{"formula": "gaseous Y(SH)3⁺", "case": "doublet, cation of: tris(sulfanyl)yttrium", "xc": "ωB97X-D3(BJ)", "Hirshfeld charge of the yttrium atom [e]": 0.99, "least positive Hirshfeld charge on one sulfanyl ligand [e]": -0.12, "most positive Hirshfeld charge on one sulfanyl ligand [e]": 0.07, "unpaired spin population on yttrium from Hirshfeld analysis": 0.01, "lowest Hirshfeld spin population on one sulfanyl ligand": 0.00, "highest Hirshfeld spin population on one sulfanyl ligand": 0.51}
{"formula": "amorphous HfO2 on amorphous In3GaZn2O8", "case": "added N atom (bonded to 1 H at 1.02 Å, 1 Zn at 2.07 Å and 3 In at 2.15 to 2.36 Å; 2.6 Å into the amorphous In3GaZn2O8 from the interface) at N on O's site with added H (charge 0; 2.4 Å into the amorphous In3GaZn2O8 from the interface) in a stack", "xc": "PBEsol ΔSCF on HSE06 geometries", "remark": "atoms' shifts narrowly missed their lab check; one small model of the interface; a lower structure may be missing", "N 1s core-level binding energy referenced to the a-In3GaZn2O8 VBM (calibrated against one experimental line) [eV]": 395.89}
{"formula": "ion-pair production in the gas phase (e + TaF2(NH2) → TaF2⁺ + NH2⁻ + e)", "xc": "B2GP-PLYP-D3(BJ)//ωB97X-D3(BJ)", "remark": "not checked against measurements", "thermodynamic threshold energy at 0 K [eV]": 11.96}
{"formula": "gaseous SnH2I2", "case": "name: dihydridodiiodotin", "xc": "ωB97X-D3(BJ)", "zero-point energy EZP [eV]": 0.421, "harmonic frequency of the softest vibrational mode [cm⁻¹]": 61, "highest normal-mode frequency (harmonic) [cm⁻¹]": 2017}
{"formula": "an O vacancy with added NH near the interface of amorphous SiO2 on amorphous InGaZnO4 (model 2)", "case": "2.3 Å into the amorphous InGaZnO4 from interface 1", "xc": "r2SCAN", "remark": "one site in one model; the defect moves or rebonds away from this site; an unsure charge correction; a lower structure may be missing; not checked against measurements", "passivation energy E_pass with N2 and H2 molecules as atom reservoirs, negative for exothermic, at mid-gap EF of amorphous InGaZnO4 [eV]": 1.36, "passivation reaction energy (negative if exothermic) from NH3, releasing H2, Fermi level at mid-gap of amorphous InGaZnO4 [eV]": 2.35}
{"formula": "dissociation of adsorbed SiH3SiH into adsorbed SiH3 and SiH on the Si-terminated NbSi2(10-12) surface", "xc": "RPBE//rev-vdW-DF2", "activation energy (Ea) relative to the adsorbed reactant state [eV]": 0.59}
{"formula": "interstitial H in amorphous In-Ga-Zn oxide (In:Ga:Zn = 4:2:3)", "case": "charge +1, as a hydroxyl whose O is bonded to Ga at 2.11 Å, In at 2.18 Å, In at 2.51 Å, with the next O 1.6 Å from H", "xc": "r2SCAN", "remark": "a learned potential made the glass; this method's wavenumbers just missed their lab check", "harmonic O-H stretching frequency [cm⁻¹]": 2868, "bond length d(O-H) [angstrom]": 1.008, "net charge on H by Bader partitioning [e]": 0.62}
{"formula": "amorphous In-Ga-Zn oxide (In:Ga:Zn = 2:1:3)", "case": "12 Ga atoms, defect-free, quenched sample 1", "xc": "HSE06 on r²SCAN geometries", "remark": "such values missed their lab check; a learned potential made the glass", "mean abs(C_Q) of Ga-71 over all sites [MHz]": 15.6, "average magnitude of C_Q(⁷¹Ga) for the 6 Ga atoms bonded to 4 O [MHz]": 13.8, "average magnitude of C_Q(⁷¹Ga) for the 6 Ga atoms bonded to 5 O [MHz]": 17.4}
{"formula": "a shorted capacitor of tetragonal (P42/nmc) HfO2 (100) between Mo(110) electrodes", "case": "8 cation planes thick, clamped to the polar phase's lattice, pseudocubic indices, fourfold axis in the plane along the polar phase's long axis, bcc Mo strained to fit the film, abrupt single-domain model, at the narrower of its two interfaces", "xc": "r²SCAN+rVV10", "remark": "not checked against measurements; the film reconstructed here", "out-of-plane separation Δz between the film's outermost cations and the electrode's terminating plane [angstrom]": 2.66, "corrugation of the electrode plane nearest the film [angstrom]": 0.29, "areal Bader charge density of the nearer half of the electrode [e/nm²]": 2.01, "mean QTAIM charge of the outermost O atoms in the film [e]": -1.27, "height of the film's outermost O atom relative to its last cation plane [angstrom]": 1.24}
{"formula": "Rh(Me-amd)(CO)2 + SiH4 → RhH(Me-amd)(SiH3)(CO)2 (oxidative addition, gas phase)", "case": "Me-amd: N,N'-dimethylacetamidinate", "xc": "ωB97X-D3(BJ)", "singlet TS entropy relative to isolated reactants (T = 298 K, p = 1 bar) [J/(mol K)]": -146.8, "zero-point energy of the singlet transition state relative to the separated reactants [kJ mol⁻¹]": 3.1}
{"formula": "gaseous CuCl⁺", "case": "doublet, cation of: copper monochloride", "xc": "ωB97X-D3(BJ)", "Hirshfeld charge of the copper atom [e]": 0.82, "Hirshfeld charge of the chlorine atom [e]": 0.18, "unpaired spin population on copper from Hirshfeld analysis": 0.23, "unpaired spin population on chlorine from Hirshfeld analysis": 0.77}
{"formula": "CuAl2 (copper dialuminide)", "sg": "I4/mcm", "case": "randomly located hydrogen interstitial defects (H_i), N_defects/N_sites = 2.9/100", "xc": "PBEsol", "root-mean-square displacement of atoms from their ideal lattice positions [angstrom]": 0.08, "largest principal strain against the perfect crystal at equal volume (in any cell, uncertain by up to 2 points) [%]": 1.1, "average number of Al neighbors per interstitial atom": 2}